r2SCAN predicts that GeSiCSn in P3m1 (at 16 GPa) has a computed VBM–CBM gap of 0.0 eV.